At the RPBE//r²SCAN+rVV10 level, the reaction O-SiH3* + iPrOH → O-SiH2(OiPr)* + H2 (co-reactant's ligand exchange; following O-H* + SiH3(NiPr2) → O-SiH3* + HNiPr2; the grafted Si is bonded to one O of the surface) on α-cristobalite SiO2(101) with a single-silanol density of 4.9 nm⁻² (simulation box cross-sectional area: 1.63 nm2) (remark: r2SCAN+rVV10 missed its lab check on barriers; a higher saddle may lie on the way) shows an Ea (from the adsorbed state) of 1.68 eV, a transition-state energy relative to the separated reactants of 1.33 eV and a reverse energy barrier from the product state before desorption of 2.10 eV.